Computed values

DFT (PBE) gives Sc₂TiPdPt₄ [#123] an energy of the lowest non-ferromagnetic order relative to the ferromagnetic state of -1 meV per magnetic atom. r2SCAN+U+rVV10 predicts that Mn₂F₅ [#4] has an energy of the lowest non-ferromagnetic order relative to the ferromagnetic state of 1.7 meV per magnetic atom. r2SCAN+U gives LiNiVF7 [C2] an energy of the lowest non-ferromagnetic order relative to the ferromagnetic state of -6 meV per magnetic atom. r2SCAN meta-GGA predicts that Fe₃Pt [#194] has an energy of the lowest non-ferromagnetic order relative to the ferromagnetic state of 92 meV per magnetic atom. r2SCAN meta-GGA predicts that NiMnSe2 [C2] has an energy of the lowest non-ferromagnetic order relative to the ferromagnetic state of 13 meV per magnetic atom. r2SCAN+U gives CuNiF₅ [#5] an energy of the lowest non-ferromagnetic order relative to the ferromagnetic state of -99 meV per magnetic atom. r2SCAN meta-GGA predicts that LiCoF₄ [#9] has an energy of the lowest non-ferromagnetic order relative to the ferromagnetic state of -40 meV per magnetic atom. r2SCAN+U predicts that Fe₂AuF₃ [#5] has an energy of the lowest non-ferromagnetic order relative to the ferromagnetic state of -12 meV per magnetic atom.